MACE-MPA-0 (machine-learned potential) run on orthorhombic IrGa2O6 in Pnnm, [100] axis strained uniaxially by -2% finished: E_strain = 0.542 meV per atom, uniaxial stress σ (positive in tension) = -0.785 GPa